Simulation summary

Calculations on Sr2FeAlO6 in P4/mmm with r2SCAN+U yield a site moments (Fe) of 3.17 μB.